| formula | space group | method | lowest Γ-point phonon frequency excluding acoustic modes (imaginary reported as negative) [cm⁻¹] |
|---|---|---|---|
| scandium orthoniobate | I41/amd | PET-OMAD-S (machine-learned potential) | -95.49 |